sodium gold telluride NaAuTe₂ (No. 127); HSEsol; total magnetic moment per atom: 0.00 μ_B/atom
NiAlCrO4 (P2/c); r2SCAN+U; total magnetic moment per atom: 0.00 μ_B/atom
copper chromium oxide CuCr₃O₈ (No. 12); r2SCAN meta-GGA; total magnetic moment per atom: 0.00 μ_B/atom
Gd-Ni-Sn compound GdNi₂Sn₂ (No. 129); r2SCAN meta-GGA; total magnetic moment per atom: 0.00 μ_B/atom
lanthanum rhodium copper silicide LaRh₃CuSi (No. 187); r2SCAN meta-GGA; total magnetic moment per atom: 0.00 μ_B/atom
α-magnesium dichloride (No. 166); r2SCAN+rVV10; total magnetic moment per atom: 0.00 μ_B/atom
Sn₂(BF₄)F₃ (No. 37); r2SCAN+rVV10; total magnetic moment per atom: 0.00 μ_B/atom
T2-MgAl2C2 (P-3m1); GGA-PBE; total magnetic moment per atom: 0.00 μ_B/atom
Be7BP3 (I213); r2SCAN meta-GGA; total magnetic moment per atom: 0.00 μ_B/atom
ReN₂Cl₄ (No. 87); r2SCAN+rVV10; total magnetic moment per atom: 0.00 μ_B/atom
cesium chromium arsenide CsCr₃As₃ (No. 11); r2SCAN+rVV10; total magnetic moment per atom: 0.34 μ_B/atom
K₄Re₂OCl₁₀ (No. 139); r2SCAN meta-GGA; total magnetic moment per atom: 0.00 μ_B/atom